Calculated properties

BH<sub>3</sub> adsorbed on Cl-precovered Rh(111) with 7.0 Cl atoms per nm², 1.01 nm² cell; optB88-vdW//rev-vdW-DF2 (remark: the same calculation in rev-vdW-DF2 missed its lab check on clean surfaces); adsorption energy (negative if bound): -1.27 eV; change in adsorption energy from the clean surface (positive if weaker): 1.17 eV
H<sub>2</sub>O<sub>2</sub> on the wurtzite ZnO(10-10) facet, hydroxylated with 3.0 terminal and 3.0 bridging OH per nm² and carrying 3.0 H<sub>2</sub>O per nm², coverage 0.75 per nm², intact; HSE06-D3//r²SCAN+rVV10 (remark: not checked against measurements); adsorption energy (negative if bound): -0.85 eV
C<sub>2</sub>H<sub>4</sub> on free-standing monolayer MoS<sub>2</sub> with 1/16 of the top-layer S atoms removed, coverage 0.72 per nm², intact; r²SCAN+rVV10 (remark: not checked against measurements); adsorption energy (negative if bound): -0.25 eV
NH3 adsorbed on Co/Si-terminated CoSi(100); optB88-vdW//rev-vdW-DF2 (remark: the same calculation in rev-vdW-DF2 missed its lab check); adsorption energy (negative if bound): -1.21 eV
SiH<sub>4</sub>/a-HfO<sub>2</sub>, clean amorphous surface, coverage 0.84 per nm², intact; ωB97M-V//r²SCAN+rVV10 (remark: not checked against measurements; one small patch, and a learned potential made the glass; at best metastable, as a reacted form is lower in r2SCAN+rVV10); adsorption energy (negative if bound): -0.87 eV
C<sub>6</sub>H<sub>6</sub> adsorbate on Mo<sub>5</sub>Si<sub>3</sub>(110), Si-terminated; optB88-vdW//rev-vdW-DF2 (remark: the same calculation in rev-vdW-DF2 missed its lab check); adsorption energy (negative if bound): -0.42 eV; formation energy (against CH4(g) and H2(g)): 5.86 eV
ZrCl4 adsorbed on TiN(111), with a full layer of NH in the places of the next N, coverage 1.08 per nm², intact; r²SCAN+rVV10 (remark: not checked against measurements; an idealized termination); adsorption energy (negative if bound): -1.66 eV
HNMe2 adsorbed on Si(100)-(2×1), with one H on each dimer atom, coverage 0.85 per nm², intact; r²SCAN+rVV10 (remark: not checked against measurements); adsorption energy (negative if bound): -0.31 eV
EtSH adsorbed on bare α-quartz SiO2(0001), closed by siloxane bridges, coverage 0.70 per nm², intact; rev-vdW-DF2//r²SCAN+rVV10 (remark: not checked against measurements); adsorption energy (negative if bound): -0.28 eV
Si<sub>2</sub>H<sub>6</sub> adsorbed on the Cl-precovered Si-terminated C54-TiSi<sub>2</sub>(111) surface (10.3 Cl/nm²), 1.36 nm² cell; optB88-vdW//rev-vdW-DF2 (remark: the same calculation in rev-vdW-DF2 missed its lab check on clean surfaces; the surface itself rearranges; the layer rearranges into a lower form than its reference; an adsorbed state may be short-lived; it may split as it lands; the layer has a lower arrangement that the search missed; may include a further rebuilding of the surface); adsorption energy (negative if bound): -0.41 eV
AlMe2Cl adsorbed on a free monolayer of MoSe2, coverage 0.66 per nm², intact; rev-vdW-DF2//r²SCAN+rVV10 (remark: not checked against measurements; counts from the monomer, though the vapour can be largely dimers); adsorption energy (negative if bound): -0.53 eV
SiMe3(NMe2) adsorbed on θ-TaN(0001), with a full layer of NH in the places of the next N, coverage 1.12 per nm², intact; rev-vdW-DF2 (remark: not checked against measurements; an idealized termination); adsorption energy (negative if bound): -0.58 eV